wurtzite AlN (space group P6<sub>3</sub>mc, #186), Mg–H defect pair (Mg<sub>Al</sub>–H<sub>i</sub>), charge +1, spin 1/2, about Cs symmetry, nucleus: N with 3 Al at 1.85 to 1.88 Å and 1 Mg at 1.98 Å, 3.29 Å from the atom with the most spin, mean of 2 alike
functional: DFT-HSE06
isotropic ¹⁴N hyperfine coupling a: 2.52 MHz
axial ¹⁴N hyperfine coupling b (A∥ = a + 2b): 3.22 MHz
quadrupole coupling eQVzz/h of ¹⁴N: 0.51 MHz
field-gradient asymmetry η: 0.77
net spin on the atom (in its Voronoi cell): 0.060 electrons
net s spin on the atom (in its PAW sphere): 0.002 electrons